Calculated properties

gas-phase reaction Ti(NHtBu)(NMe2)3 → Ti(NH2)(NMe2)3 + Me2C=CH2 | PBE0-D3(BJ) | transition-state imaginary wavenumber (magnitude): 812 1/cm | TS C-H bond distance (cleaving bond): 1.742 Å | TS N-C bond distance (cleaving bond): 1.562 Å | length of the incipient N-H bond at the first-order saddle point: 1.126 Å
loss of one H atom from adsorbed CHCHCHCHCHC to the Rh(111) surface, leaving CCHCHCHCHC* and H* | harmonic transition-state theory on r2SCAN+rVV10//rev-vdW-DF2 (remark: the same calculation in rev-vdW-DF2 missed its lab check on barriers; the slab's lower magnetic state isn't used) | log10(k_f/s⁻¹) at 200 °C: 10.4 | log10(k_f/s⁻¹) at 300 °C: 10.9 | log10(k_f/s⁻¹) at 400 °C: 11.3 | log10 of the site-normalized backward rate constant in s⁻¹ at unit coverages, 300 °C: 8.0
isolated system of one neutral tin atom and one neutral lead atom, lowest electronic state found, unrestricted calculation | scalar-relativistic r2SCAN | expectation value of the S² operator with the atoms 1.5 Å apart: 0.00 | expectation value of the S² operator with the atoms 1.6 Å apart: 0.00 | expectation value of the S² operator with the atoms 1.8 Å apart: 0.00 | expectation value of the S² operator with the atoms 2 Å apart: 0.00 | expectation value of the S² operator with the atoms 2.2 Å apart: 2.01 | expectation value of the S² operator with the atoms 2.4 Å apart: 2.01
product complex (PC) for IrF6 + HCOOH → Ir(HCOO)F5 + HF (protolysis, gas phase), spin quartet | ωB97X-D3(BJ) | scissile Ir–F bond distance: 3.59 Å | Mayer bond order of the reaction's scissile Ir–F bond: 0.02 | scissile H–O bond distance: 3.66 Å | Mayer bond order of the reaction's scissile H–O bond: 0.00 | Ir-O bond distance (bond that forms during the reaction): 2.06 Å | Mayer bond order of the Ir–O bond formed in the reaction: 0.47
gas-phase reaction Ni(dmap)2 + NH3 → Ni(NH2)(dmap) + Hdmap, dmap: 1-dimethylamino-2-propoxo | PBE0-D3(BJ)//ωB97M-V (remark: not checked against measurements; the saddle lies below the separated products; a ground state's spin is unsure; the products need a change of spin; the barrier from the reactants' complex may be much higher) | enthalpy of activation at 298 K (one step, relative to separated reactants): 56.3 kJ/mol
2H-MoSe2 (P63/mmc), Si on Se's site | DD-RSH-CAM | nearest-neighbour distance d_NN of Si (neighbour: Mo), charge 0: 2.37 Å | distance of the Si atom from the lattice site, charge 0: 0.39 Å
(2×2)-O_fcc/Ir(111) at θ_O = 0.25, N atom (bonded to 2 H and C, and to Ir of the surface) of intact adsorbed aniline, areal coverage of 0.98 per square nanometer | r2SCAN+rVV10 (remark: a bond of the surface opens) | interatomic distance between bonded N and H atoms: 1.02 Å | interatomic distance between bonded N and C atoms: 1.44 Å | N–Ir bond length to the surface: 2.14 Å | height relative to the topmost heavy atom of the surface before adsorption: 1.0 Å
conversion of adsorbed CH3OH and adsorbed bromine into adsorbed CH3O and adsorbed HBr on Mo(321) | rev-vdW-DF2 (remark: this method missed its lab check) | E_act vs. separately adsorbed reactants: 1.18 eV
wurtzite-type Ga0.75Sc0.25N with lanthanum substituted on 2.08% of the cation sites, fully relaxed Ga35Sc12LaN48 supercell, one special quasi-random structure | r2SCAN+rVV10 | average volume per cation: 24.32 Å3 | axial ratio: 1.588 | ⟨u⟩: 0.3839
gas-phase dissociative electron attachment e⁻ + MoCl4(NEt2) → MoCl4⁻ + NEt2 | r2SCAN-D4//ωB97X-D3(BJ) (remark: not checked against measurements) | thermochemical threshold at 0 K: -0.70 eV
amorphous indium-gallium oxide (2:1 In:Ga), O atom (bonded to 3 In and 1 Ga; 2.60 Å from the defect) at an O vacancy holding two H (charge +2; as one H on metal and a hydroxyl; the missing O was bonded to 3 In and 1 Ga; nearest metals In at 2.1 Å, Ga at 2.1 Å, In at 2.4 Å, In at 2.6 Å and In at 3.3 Å) | LAK on r2SCAN geometries (remark: such values missed their lab check; a learned potential made the glass) | C_Q (e²qQ/h) of ¹⁷O: -3.00 MHz
gas-phase dissociative ionization e⁻ + PHMe → PMe + H⁺ + 2 e⁻ | PBE0-D3(BJ)//ωB97X-D3(BJ) (remark: not checked against measurements) | thermochemical threshold at 0 K: 16.75 eV
CaF2(111), reaction Ca(NH3)* + 2 F* → Ca vacancy + CaF2(NH3)(g) at a top Ca atom (originally bonded to 7 F), 1.52 nm² cell | r2SCAN+rVV10 (remark: not checked against measurements) | energy cost of releasing the etch product from the surface into the gas phase: 6.22 eV
a 6-atom Ag cluster on Ag(111), lowest flat-lying form | r2SCAN+rVV10 | minimum Ag–Ag distance within the cluster: 2.80 Å | shortest distance to a surface Ag atom: 2.75 Å | sum of the Bader charges of the cluster atoms: 0.00 e | net spin magnetization of the cluster by Hirshfeld partitioning: 0.0 Bohr magnetons | cluster–substrate binding energy excluding the relaxation of the detached cluster (positive = bound): 7.17 eV
W-decorated (21-31) twin boundary of hcp-Ru, taking the place of ruthenium atoms, 3.21 solute atoms per square nanometre | r²SCAN | minimum W–Ru separation: 2.48 Å | q_Bader(W solute): 0.92 e | grain boundary expansion relative to the clean boundary, measured along the boundary normal: 0.05 Å
monoclinic Ga2O3, point defect Ge_{Ga}, Ga(tet) site, defect charge +1, N_def = 1e20 cm⁻³, free-carrier scattering not included, axis lengths b < c < a | r2SCAN + T-matrix and Boltzmann transport (remark: this method missed its lab check on dopants that give free carriers; the defect's scattering is probably a little low) | lattice thermal conductivity along the a axis at room temperature: 14.0 W/(m K) | lattice contribution to the thermal conductivity along [010] at room temperature: 22.5 W/(m K) | κ_lat normal to the ab plane at room temperature: 18.0 W/(m K)
the gas-phase reaction CH3C(O)OH + Si(NH2)(OSiH3)3 → NH3 + Si(OSiH3)3(OC(O)(CH3)), second reactant: a molecular model of an amino group on oxide; surface modeled: silicon oxynitride | r2SCAN-D4//ωB97X-D3(BJ) (remark: not checked against measurements) | activation enthalpy at 298 K relative to the separated reactants on the singlet surface: -26.3 kJ/mol
gaseous methylgallium (GaMe), Ga atom (bonded to C), isolated molecule | PBEsol ΔSCF on r2SCAN+rVV10 geometries (remark: its lab check passed, but lacked some of these elements) | XPS shift ΔE_B of Ga 2p3/2 relative to Ga with 3 C neighbours in trimethylgallium vapour: 1.22 eV
gaseous RuH2(CO)2, name: dicarbonyldihydridoruthenium | ωB97M-V//ωB97X-D3(BJ) | change in cation energy upon geometry optimization from the neutral structure (cation rearranges): -0.64 eV | anion relaxation energy (E_relaxed − E_neutral geometry): -0.53 eV
InGaZnO4 (amorphous), Ga atom (bonded to 4 O; 3.28 Å from the defect) at interstitial H (charge -1; as H on metal; nearest metals Zn at 1.6 Å, Zn at 1.7 Å, In at 3.2 Å, In at 3.2 Å and Ga at 3.3 Å) | r²SCAN (remark: not checked against measurements; a learned potential made the glass; usually not the lowest form at this charge; without the cell's charged background, about 0.2 eV higher per unit of positive charge; with the core hole its sign may differ) | Ga 1s XPS binding energy shift (initial-state approximation) referenced to the mean of all Ga sites in the defect-free film: 0.12 eV | initial-state gallium 1s core-electron binding energy minus that of the same atom without the defect: 0.19 eV
loss of one Br atom from adsorbed AlBr3 to the W(110) surface, leaving AlBr2* and Br* | rev-vdW-DF2 (remark: this method puts whole depositions too far uphill; a pose with a barely broken bond is lower; a bond is so stretched that an adsorbate may be little more than its pieces) | reaction energy E_rxn, non-interacting separate adsorbates: -0.77 eV
gaseous InCl2I⁻, doublet, anion of: dichloroiodoindium | ωB97X-D3(BJ) | In–Cl interatomic distance (central atom to ligand): 2.428 Å | indium–iodine distance: 2.747 Å | Cl-In-Cl bond angle: 106 degrees | Cl-In-I bond angle: 108 degrees
(101) face of alpha-cristobalite SiO2 carrying 4.9 hydroxyls per square nanometre as single silanols, C atom (in C2H6GaO; bonded to 3 H and C) of the adsorbed product of the step O-GaEt2* + H2O → O-GaEt(OH)* + C2H6 (earlier: GaEt3 binds at O-H and loses Et as C2H6), areal coverage of 0.61 per square nanometer | PBEsol ΔSCF on r2SCAN+rVV10 geometries (remark: not checked against measurements; the product may have lower forms) | C 1s binding energy shift relative to C bonded to 3 H and C in gas-phase GaEt3: -0.11 eV
gaseous trichlorooxovanadium (VOCl3), Cl atom (bonded to V; one of 3 alike), isolated molecule | RPBE ΔSCF on r2SCAN+rVV10 geometries (remark: its lab check passed, but lacked some of these elements) | Cl 2p3/2 XPS binding energy on the vacuum scale with single-line experimental calibration: 206.11 eV | Cl 2p3/2 core-electron binding energy shift (ΔCEBE) relative to Cl bound to H in an isolated HCl molecule: -1.28 eV